Simulation summary

DFT-r2SCAN gives cubic TiNb$_3$ [Fm$\bar{3}$m, No. 225] a CIE L* of 77, a CIE a* of 3, a b* value of 0.00 and a colour coordinate C* (CIELAB) of 3.
DFT-r2SCAN gives tetragonal ZrFe$_2$Si$_2$ [I4/mmm, No. 139] an elastic constant C$_{11}$ of 223 GPa, an elastic constant C$_{12}$ of 156 GPa, an elastic constant C$_{13}$ of 100 GPa, an elastic constant C$_{33}$ of 287 GPa, an elastic constant C$_{44}$ of 99.0 GPa and an elastic constant C$_{66}$ of 133 GPa.
r2SCAN+rVV10 predicts that Ca2BiSb2 [P4/mbm] has a ρλ product along the least favorable axis of 29.4 ×10⁻¹⁶ Ω m².
DFT-r2SCAN predicts that monoclinic Ca$_6$ZnGa$_3$ [P2$_1$/m, No. 11] has a volume of 26.8 A^3/atom.
r2SCAN+rVV10 predicts that Na2Ga3Sb3 [Pnma] has a Ga–Ga nearest-neighbor distance of 2.52 angstrom, a distance between the nearest gallium and antimony atoms of 2.62 angstrom, a distance between the nearest sodium and gallium atoms of 3.03 angstrom and a distance between the nearest sodium and antimony atoms of 3.21 angstrom.
DFT-r2SCAN predicts that cubic Laves phase PrPt$_2$ has a CIE L* of 82, a CIE a* of -1, a b* value of 3 and a colour coordinate C* (CIELAB) of 4.
DFT-r2SCAN gives Rb2PmTbO4 [P2/m] a density of states effective mass for electrons of 0.67 m₀, a 300 K effective density of conduction-band states N$_C$ of 1.4e+19 per cm³, an energy offset of the second conduction band from the first of 0.12 eV, a hole effective mass of 2.5 m₀, a m$_{dh}$* of 6.9 m₀ and a N$_v$ at 300 K of 4.5e+20 per cm³.
r2SCAN+rVV10 gives triclinic C$_{15}$H$_{10}$Br$_4$N$_2$ [P$\bar{1}$, No. 2] a 4p-projected electron count per Br site in the occupied bands of 5.0 and a bromine 4p band centre (filled states only, valence band top at zero) of -2.93 eV.